Simulation summary

Within PBE, the BaW2P2(001) surface (I4/mmm, No. 139) is found to have a surface energy of 0.6 J/m2.
the IrPtSi(111) surface (Pnma, No. 62) was studied in r2SCAN, where its surface energy equals 2.4 J/m2.
the La3ThN4(01-18) surface (R-3m, No. 166) was studied in PBE, where its surface energy equals 0.7 J/m2.
The (011) surface of RhOF (Pmn21) was studied in r2SCAN (remark: may be polar), where its surface energy equals 1.1 J/m2.
Within r2SCAN, the WB3(01-11) surface (P-3m1, No. 164) is found to have a surface energy of 3.3 J/m2.
Within r2SCAN+rVV10, the Cs2SnO2(10-1) surface (P2_1/c, No. 14) is found to have a surface energy of 0.3 J/m2.
Within r2SCAN, the KLaZrO4(001) surface (P-42_1m, No. 113) is found to have a surface energy of 0.3 J/m2.
Within r2SCAN, the BaAuSn(101) surface (Pnma, No. 62) is found to have a surface energy of 0.4 J/m2.
Within PBE, the (010) surface of Sr3Al2Sn2 (Immm) is found to have a surface energy of 0.3 J/m2.
The (011) surface of CaAg2 (Imma) was studied in r2SCAN, where its surface energy equals 0.7 J/m2.
Within r2SCAN+rVV10, the Hf8P9Se7(001) surface (P4mm, No. 99) is found to have a surface energy of 0.3 J/m2.
Within r2SCAN, the Y2RuPd(331) surface (Fm-3m, No. 225) is found to have a surface energy of 1.5 J/m2.
the YTa5Ru4(001) surface (P4/mmm, No. 123) (terminated at a different atomic plane) was studied in r2SCAN, where its surface energy equals 1.9 J/m2.
Within r2SCAN, the (001) surface of Cs2Zr11NbTe8 (Cmmm) (another cut) is found to have a surface energy of 0.3 J/m2.
Within r2SCAN, the LiLa2CCl2(0001) surface (P-3m1, No. 164) is found to have a surface energy of 0.3 J/m2.
The (001) surface of BaCaPd (P4/nmm) was studied in r2SCAN, where its surface energy equals 0.3 J/m2.
the BaNi2Si2(103) surface (I4/mmm, No. 139) (spin polarization neglected) was studied in PBE, where its surface energy equals 0.7 J/m2.
Within PBE, the (001) surface of CsThRu4As4 (P4/mmm) (another cut) is found to have a surface energy of 0.4 J/m2.
Within r2SCAN, the (101) surface of SrRhGe (Pnma) is found to have a surface energy of 0.5 J/m2.
Within r2SCAN+rVV10, the Ac2Ni2Hg(010) surface (Cmmm, No. 65) (spin polarization neglected) is found to have a surface energy of 0.9 J/m2.
Within r2SCAN+rVV10, the NbRhSn(100) surface (F-43m, No. 216) is found to have a surface energy of 2.5 J/m2.
The (011) surface of TaNbO2N2 (P-1) was studied in r2SCAN+rVV10, where its surface energy equals 2.0 J/m2.
The (010) surface of CdCrO4 (Cmcm) (no spin) was studied in r2SCAN+rVV10, where its surface energy equals 0.7 J/m2.
the O3-NaTiO2(0001) surface (R-3m, No. 166) was studied in PBE, where its surface energy equals 0.7 J/m2.